Simulation summary

According to ωB97M-V/SMD//B3LYP-D4 with no outer waters, aqueous [Mo(OH)3(H2O)3]⁺ (distorted octahedral, triplet) has an intrinsic atomic orbital charge on Mo of 1.73 e, a mean intrinsic atomic orbital charge per water ligand of 0.19 e, a mean intrinsic atomic orbital charge per hydroxide ligand of -0.44 e, an intrinsic atomic orbital charge on the most positive H of 0.448 e and a spin population on Mo of 1.89.
According to ωB97M-V/SMD//B3LYP-D4 with no outer waters, the [MoF(H2O)5]²⁺ complex in water (octahedral coordination, spin quartet) has an intrinsic atomic orbital charge on Mo of 1.59 e, an intrinsic atomic orbital charge on the F ligand of -0.63 e, a mean intrinsic atomic orbital charge per water ligand of 0.21 e, an intrinsic atomic orbital charge on the most positive H of 0.450 e and a spin population on Mo of 2.84.
According to ωB97M-V/SMD//B3LYP-D4 with no outer waters, [MoO(HO2)(O2)2(H2O)]− in water (roughly pentagonal bipyramidal, singlet, ligand bound by 5 O, protonated at O; ligand, in any protonation state: peroxide) has an intrinsic atomic orbital charge on Mo of 1.81 e, a mean intrinsic atomic orbital charge per O2 ligand of -0.90 e, an intrinsic atomic orbital charge on the HO2 ligand of -0.51 e, an intrinsic atomic orbital charge on the water ligand of 0.08 e, an intrinsic atomic orbital charge on the oxo ligand of -0.57 e and an intrinsic atomic orbital charge on the most positive H of 0.421 e.